gas-phase ion-pair formation e⁻ + Mo(cod)(CO)2 → Mo(cod)(CO)⁻ + CO⁺ + e⁻, cod: 1,5-cyclooctadiene
functional: r2SCAN-D4//ωB97X-D3(BJ)
remark: not checked against measurements
thermodynamic threshold (T = 0 K): 14.96 eV

Pca2₁ ZrO2 with 6.25% Si on the cation sites, (111) film, -2% biaxial strain, Zr30Si2O64 SQS cell, single domain, axis 1 = long axis, axis 3 ∥ P (fluorite reference)
functional: r²SCAN
remark: not checked against measurements; the polar phase is strongly distorted
elastic tensor component C44: 68 GPa
elastic tensor component C55: 24 GPa
elastic tensor component C66: 76 GPa

amorphous Si3N4 with 4.3 NH2 and 4.3 NH per nm², carrying the product of N-H* + Mo(NtBu)2(NMe2)2 → N-Mo(NtBu)2(NMe2)* + HNMe2, reaction Mo(NtBu)2(NMe2)* + H2 → MoH(NtBu)2* + HNMe2, A = 2.33 nm² per cell
functional: ωB97M-V//r2SCAN+rVV10
remark: not checked against measurements; its edge-sharing tetrahedra may be unusually reactive; one patch of a glass that a learned potential made; the adsorbed and transition states count from slightly different forms of the surface; the reference surface relaxed to a lower form; the slab has a lower form
surface reaction barrier starting from the adsorbed state: 1.50 eV

amorphous In-Ga-Zn-O (In:Ga:Zn = 2:2:1), O atom (bonded to 2 In and 2 Zn at 1.96 to 2.20 Å), quenched sample no. 6, free of defects
functional: HSE06 on r2SCAN geometries
remark: such values missed their lab check; a learned potential made the glass
¹⁷O quadrupolar coupling constant C_Q: 2.09 MHz

the reaction CH2CHC* → CH2CC* + H* on Ir(211)
functional: harmonic transition-state theory on optB88-vdW//rev-vdW-DF2
remark: the same calculation in rev-vdW-DF2 missed its lab check on barriers
log10 of the rate constant of the forward reaction in s⁻¹ at 200 °C: 9.0
log10 of the rate constant of the forward reaction in s⁻¹ at 300 °C: 9.8
log10 of the rate constant of the forward reaction in s⁻¹ at 400 °C: 10.3
lg(k_rev/s⁻¹) at 300 °C, site-normalised, unit coverages: 6.0

Mo_2 supported on Si(100)(2×1)-Cl, two Cl per dimer (one on each dimer atom), most stable structure found, including reactions with the surface
functional: GGA-PBEsol
remark: the same calculation in r2SCAN+rVV10 missed its lab check; may include a change of the surface itself; it reacts with the surface, and a lower structure may well be missing
energy per atom relative to the bulk metal: 2.01 eV
E_b/n relative to isolated gas-phase atoms (positive = bound): 5.11 eV

hydroxylated (-111) surface of monoclinic ZrO2, with 4.5 bridging OH groups per nm², reaction OH* + BuSH → SBu* + H2O (BuSH = butanethiol), surface cell area 1.33 nm², p = 10 Pa
functional: transition-state theory on r2SCAN+rVV10
remark: this method missed its lab check on sticking probabilities; includes a rearrangement of the surface; no saddle was found
lg(r_net / s⁻¹) per site, competing pathways excluded, T = 150 °C: 3.8
lg(r_net / s⁻¹) per site, competing pathways excluded, T = 250 °C: 3.6
lg(r_net / s⁻¹) per site, competing pathways excluded, T = 350 °C: 3.4
lg(r_net / s⁻¹) per site, competing pathways excluded, T = 450 °C: 3.3

Os–F bond cleavage on electron attachment to gas-phase OsF giving F⁻ and neutral Os
functional: r2SCAN-D4//ωB97X-D3(BJ)
remark: not checked against measurements; includes a large, rough spin-orbit shift
thermodynamic threshold (T = 0 K): 1.53 eV

RuH2(PF3)* on Ru(0001)
functional: optB88-vdW//rev-vdW-DF2
remark: the same calculation in rev-vdW-DF2 missed its lab check
formation energy relative to Ru(s), HF(g), PH3(g) and H2(g): -2.45 eV

hydroxylated monoclinic HfO2 (-111) facet with 2.3 terminal OH and 2.3 μ-OH groups per nm², adsorbed product of the step O-Hf(NMe2)3* + H2O → O-Hf(NMe2)2(OH)* + HNMe2 (earlier: Hf(NMe2)4 binds at O-H and loses NMe2 as HNMe2), θ = 0.76 nm⁻²
functional: r2SCAN on r2SCAN+rVV10 geometries
remark: the product may have lower forms
change in the vacuum energy level from the adsorbate-free to the adsorbate-covered surface: -0.66 eV

gaseous MnCl(CO)3⁻, anion of: tricarbonylchloromanganese
functional: ωB97M-V//ωB97X-D3(BJ)
multiplicity of the most stable spin state: 2

Cu(C4H5O6)(H2O)5⁺ (aq), octahedral, doublet, ligand bound by 1 carboxyl O, protonated at alcohol O ×2 and carboxyl O; ligand, in any protonation state: L-tartrate
functional: ωB97M-V/SMD//B3LYP-D4 with 12 explicit outer waters
Σq_IAO(outer H2O): 0.38 e

amorphous Al2O3 film surface with an areal OH density of 7.2/nm², reaction [C4H11O3Si]* + Mo(CO)6 → [C4H11O3Si]Mo(CO)5* + CO at a full inhibitor layer of butyltrihydroxysilane (bound by Si(nBu)(OH)3 + OH* → SiC4H11O3* + H2O; 3.6 per nm²), less one molecule per cell,, A = 1.11 nm² per cell
functional: HSE06-D3(BJ)//r2SCAN+rVV10
remark: not checked against measurements; one patch of a glass that a learned potential made; the reference layer relaxed to a lower form; the slab has a lower form
ΔE‡ relative to the separated reactants: 0.63 eV
surface reaction barrier starting from the adsorbed state: 1.41 eV
reaction energy with the products still adsorbed, referenced to the separated reactants: 0.09 eV
overall reaction energy, separated reactants to separated products: 0.27 eV

amorphous In-Ga-Zn oxide (In:Ga:Zn = 4:1:1), O atom (bonded to 3 In and 1 Zn at 2.07 to 2.20 Å), defect-free, quenched sample 4
functional: r2SCAN with semicore states
remark: such values missed their lab check; a learned potential made the glass
¹⁷O quadrupolar coupling constant C_Q: -2.70 MHz

single gas-phase pair of neutral Mg and Ge atoms, lowest-energy electronic solution found, vs. two non-interacting atoms
functional: scalar-relativistic Hartree-Fock
remark: not checked against measurements
pair interaction energy at an interatomic distance of 1.1 Å: 43.27 eV
pair interaction energy at an interatomic distance of 1.2 Å: 30.27 eV
pair interaction energy at an interatomic distance of 1.3 Å: 21.76 eV
pair interaction energy at an interatomic distance of 1.4 Å: 15.92 eV
pair interaction energy at an interatomic distance of 1.5 Å: 11.51 eV
pair interaction energy at an interatomic distance of 1.6 Å: 8.114 eV

tetragonal MoSi2 [I4/mmm], shear displacement by [100] across the (013) plane, slip between atomic layers separated by 2.00 Å
functional: r²SCAN
remark: not checked against measurements
unstable stacking fault energy γ_usf with relaxation only normal to the slip plane: 3156 mJ/m²
normalized displacement at the GSFE curve maximum, with atoms relaxed only normal to the fault plane: 0.5
τ_max (relaxed only along the normal): 29.70 GPa

wurtzite GaN with Sc on 25% of the cation sites, (0001) film at +3% biaxial strain, one quasi-random Ga36Sc12N48 cell, uniform polarization reversal through the layered hexagonal structure
functional: HSE06 on r2SCAN+rVV10 geometries
remark: not checked against measurements
polarization reversal barrier: 249.4 meV per formula unit

α-cristobalite SiO2(101) surface with 4.9 single silanol groups per nm², O atom (in C2H6AlO3; bonded to H and O; donating an H bond to O) of the adsorbed product of the step O-AlMe2* + O3 → O-AlMe(CH2-OOOH)* (earlier: AlMe3 monomer binds at O-H and loses Me as CH4), θ = 0.61 nm⁻²
functional: r2SCAN on r2SCAN+rVV10 geometries
remark: the product may have lower forms
Q_Bader of O (ground state): -0.62 e

InGaZnO4 (amorphous, quench rate = 3 K/ps), Ga atom (with a share of the trapped electrons; neighbours O at 1.85, 1.88 and 1.96 Å; nearest metal In at 2.64 Å; 2.63 Å from the defect) at interstitial H (charge -1; as a hydroxyl; nearest metals Ga at 2.4 Å, Zn at 2.6 Å, Ga at 2.6 Å, In at 2.7 Å and In at 2.9 Å)
functional: r2SCAN ΔSCF
remark: not checked against measurements; a learned potential made the glass; metals trap two of the electrons, and in HSE06 such forms are almost never as stable as charge +1; includes a lasting rearrangement of the glass; without the cell's charged background, about 0.2 eV higher per unit of positive charge
core-electron binding energy shift ΔCEBE of Ga 2p from the Ga mean in the defect-free film: -0.40 eV

the reaction cyclo[C(CC)CHCHCHCH]* → CHCHCHCHCCC* on Mo(110)
functional: rev-vdW-DF2
C–C distance at the transition state (breaking bond): 2.00 Å
magnitude of the TS imaginary frequency with the slab atoms held fixed: 450 cm-1
net charge on the adsorbate at the saddle point (Bader partitioning): -2.25 e
E_ZPE(TS) − E_ZPE(IS): -0.09 eV

gaseous NiH⁺, triplet, cation of: nickel monohydride
functional: PBE0-D3(BJ)//ωB97X-D3(BJ)
remark: the singlet is spin-contaminated, so the true gap may differ much
ΔE_elec(singlet − triplet): 0.50 eV

solid Ga2(hmds)2(C7H17N2)2H2 (C7H17N2 has SMILES CN(C)CC(C)(C)C[NH-]), molecular crystal, space group P21/c, Z = 2 in the primitive cell
functional: rev-vdW-DF2
calculated density: 1.221 g/cm³
unique-axis length: 14.035 Å

C2H3⁻ formation by dissociative electron capture in gaseous ZnH(vinyl) with loss of neutral ZnH
functional: B2GP-PLYP-D3(BJ)//ωB97X-D3(BJ)
remark: not checked against measurements
thermodynamic threshold (T = 0 K): 2.85 eV

single gas-phase pair of neutral Rh and Pt atoms, lowest-energy state found, classical scattering from the repulsive branch, Pt incident on Rh at rest, as a function of laboratory energy
functional: scalar-relativistic r2SCAN
remark: not checked against measurements
nuclear stopping cross-section ε_n at an incident energy of 290 eV: 663 eV Å²
nuclear stopping cross-section ε_n at an incident energy of 869 eV: 1330 eV Å²
nuclear stopping cross-section ε_n at an incident energy of 2896 eV: 2660 eV Å²
nuclear stopping cross-section ε_n at an incident energy of 8687 eV: 4530 eV Å²

the gas-phase dissociation HfCp(OH)⁻ → HfCp + OH⁻
functional: ωB97M-V//ωB97X-D3(BJ)
remark: not checked against measurements
dissociation energy at 0 K: 4.24 eV

substitutional Pt on the Ti site 1.0 Å below the Si-terminated C49-TiSi2(021) surface, axes a < c < b
functional: rev-vdW-DF2
remark: this method missed its lab check on pure metals; the real surface would probably be partly covered by its own adatoms
formation energy of substitutional Pt on the Ti site (referenced to the elemental solids): 0.81 eV
energy of segregation from the corresponding site 4.5 Å deep to this site (negative if favorable): -1.60 eV

wurtzite GaN [P6_3mc], Mo substitutional on Ga (MoGa), defect conc. 1E20/cm3, q = +1, 2 unpaired e⁻, directional avg., excl. free-carrier scattering
functional: r2SCAN + T-matrix and Boltzmann transport
remark: this method missed its lab check on dopants that give free carriers; the defect's scattering is probably a little low; leaves out scattering by the defect's spin or reorientation
reduction in lattice thermal conductivity at 300 K: 41 %
additional thermal resistivity at 300 K: 2.9 m K/kW

reaction of In(CH3)3 with HCl to form In(CH3)2Cl and CH4 in the gas phase
functional: CCSD(T)//ωB97X-D3(BJ)
remark: the same calculation in ωB97M-V missed its lab check on activation energies; its basis overbinds saddles with such heavy atoms, so the barrier is probably too low
singlet TS enthalpy relative to isolated reactants (T = 298 K): 9.9 kJ mol⁻¹

gas-phase ion-pair formation e⁻ + BMe(OEt) → BMe⁺ + OEt⁻ + e⁻
functional: ωB97M-V//ωB97X-D3(BJ)
remark: not checked against measurements
thermodynamic threshold (T = 0 K): 11.76 eV

hexagonal InN [P6_3mc], perfect a-type screw dislocation in the basal plane, Burgers vector 1/3⟨11-20⟩, line along ⟨11-20⟩, core structure: glide set, reconstructed with a double period, dipole array with cores 17 Å apart
functional: r²SCAN
remark: not checked against measurements
shortest In-N bond length at the dislocation core: 2.11 Å
maximum In–N bond length at the dislocation core: 2.41 Å
N–N bond distance in the core: 1.49 Å
In–In bond distance in the core: 2.99 Å

polar orthorhombic (Pca21) HfO2 with Ca on 3.12% of the cation sites, compensating vacancies on 1.56% of the O sites and uncompensated vacancies on 1.56% of the O sites, stress-free, one quasi-random Hf31CaO62 cell, uniform polarization reversal through the tetragonal structure
functional: r2SCAN+rVV10
mean anion–cation relative displacement: 0.545 Å
effective charge per anion over the polarization reversal path: -1.94 e

4L WSe2 (AbA/BcB/CbC/BcB), stacking written from the bottom layer up, anion sites capitalized
functional: optB86b-vdW
remark: not checked against measurements
ΔV (electrostatic potential averaged over atomic sites, layer 2 − layer 1, counted from the bottom): -40.2 mV
ΔV (electrostatic potential averaged over atomic sites, layer 3 − layer 2, counted from the bottom): -1.0 mV
ΔV (electrostatic potential averaged over atomic sites, layer 4 − layer 3, counted from the bottom): -8.8 mV